tetragonal SnF2 by HSE06+D3 => net spin moment 0.00 μB/atom
Hf7TcO16 (Fm-3m) by r²SCAN0 (remark: the magnetic order is undecided) => net spin moment 0.04 μB/atom
SrIrIn2 (Cmcm) by r²SCAN+rVV10 => net spin moment 0.00 μB/atom
o-SiP by r²SCAN+rVV10 => net spin moment 0.00 μB/atom
Ti4TaGe3 (P-31m) by DFT (r2SCAN) => net spin moment 0.00 μB/atom
Sc(TeO3)F (P21/m) by DFT (r2SCAN) => net spin moment 0.00 μB/atom
Ba15HfZr4Ti12O48 (P1) by DFT (r2SCAN) => net spin moment 0.00 μB/atom
Li4AlSbO6 (C2) by DFT (r2SCAN) => net spin moment 0.00 μB/atom
AgAsSe2 (R-3m) by DFT (r2SCAN) => net spin moment 0.00 μB/atom
Pb8ThTi7O32 (Fmm2) by hybrid DFT (HSE06) => net spin moment 0.00 μB/atom
PtC8S4F12 (P21/c) by r²SCAN+D4 => net spin moment 0.00 μB/atom
Ba5Ga4Se10 (Fmm2) by DFT (r2SCAN) => net spin moment 0.00 μB/atom
NaBa7Ta16O48 (P-31m) by r²SCANh => net spin moment 0.00 μB/atom
Y4BiS2 (Cmcm) by DFT (r2SCAN) => net spin moment 0.00 μB/atom
Sc4In2N (Cmmm) by r²SCAN+rVV10 (remark: the magnetic order is undecided) => net spin moment 0.00 μB/atom
AgCd2AlTe4 (I-42m) by hybrid DFT (HSE06) => net spin moment 0.00 μB/atom
Ti4MoC4 (I4/m) by DFT (r2SCAN) => net spin moment 0.00 μB/atom
Ca2MgPt3 (R-3m) by DFT (r2SCAN) => net spin moment 0.00 μB/atom
Ag8Pd(BC4N4)7(CN)4 (P1) by DFT (r2SCAN) (remark: the magnetic order is undecided) => net spin moment 0.01 μB/atom
HgIn4As4Se (R3m) by r²SCAN+rVV10 => net spin moment 0.00 μB/atom
Cu12As4S13 (I-43m) by DFT (r2SCAN) (remark: the magnetic order is undecided) => net spin moment 0.06 μB/atom
Zn8Fe4(NO4)(PO4)7 (P1) by r²SCAN+U (remark: the magnetic order is undecided) => net spin moment 0.31 μB/atom
TaW3 (Immm) by DFT (r2SCAN) => net spin moment 0.00 μB/atom
EuOs2P2 (I4/mmm) by DFT (r2SCAN) => net spin moment 1.37 μB/atom
HfCrGe2 (Pbam) by DFT (r2SCAN) => net spin moment 0.00 μB/atom
Hf7TiSn8F48 (Fm-3m) by r²SCAN0 => net spin moment 0.00 μB/atom
CaTh3As4 (Pm-3m) by DFT (r2SCAN) => net spin moment 0.00 μB/atom
SrTi2Nb2O6 (P4/mmm) by r²SCAN+U => net spin moment 0.00 μB/atom
Cu16Zn8ZrSi7S32 (Cm) by r²SCANh => net spin moment 0.00 μB/atom
Rb2SiSb2 (Ibam) by r²SCANh => net spin moment 0.00 μB/atom
Zr4ON4 (C2/m) by DFT (r2SCAN) => net spin moment 0.00 μB/atom
MnPO4 (Pnma) by r²SCAN+U => net spin moment 0.00 μB/atom